Computed values

Task: estimate the r²SCAN result for Sr2AgSn8 (space group P4/mmm).
Answer: calculated energy gap 0.00 eV

Task: estimate the HSE06 result for NpLa₃Tl₄S₈ (space group R3̄m).
Answer: calculated energy gap 2.42 eV

Q: What does HSE06 give for Sr3Au6Sn2Si (space group P-3m1)?
A: The calculated energy gap is 0.00 eV.

Task: estimate the r²SCAN result for BiRhSr₄ (space group C2/c).
Answer: calculated energy gap 0.00 eV

Q: What does HSE06 give for AgCaAs (space group Pnma)?
A: The calculated energy gap is 0.42 eV.

Task: estimate the HSE06 result for Sr2NiUO6 (space group P21/c).
Answer: calculated energy gap 3.26 eV

Q: What does HSE06 give for Co₂K₃F₇ (space group C2)?
A: The calculated energy gap is 5.10 eV.

Task: estimate the HSE06 result for C₁₅H₁₄N₄O₄ (space group P1̄).
Answer: calculated energy gap 2.56 eV

Task: estimate the HSE06 result for Tb₄Na₅Si₄O₁₆F (space group I4̄) (remark: 4f levels left out).
Answer: calculated energy gap 6.62 eV

Q: What does r²SCAN give for NbAsO₄ (space group P1̄)?
A: The calculated energy gap is 2.61 eV.

Q: What does HSE06 give for Nb₂TiTe₂Se₄ (space group Cm)?
A: The calculated energy gap is 0.00 eV.

Task: estimate the r²SCAN result for Sn₆Au₅ (space group C2/m).
Answer: calculated energy gap 0.00 eV

Q: What does HSE06 give for NiCs₄P₂S₈ (space group P1̄)?
A: The calculated energy gap is 3.11 eV.

Q: What does r²SCAN give for CuPt₂Pd₂ (space group Immm)?
A: The calculated energy gap is 0.00 eV.

Q: What does HSE06 give for C7H15ClN2O4 (space group P1)?
A: The calculated energy gap is 6.35 eV.

Task: estimate the HSE06 result for SnInAu₂La (space group P4/nmm).
Answer: calculated energy gap 0.00 eV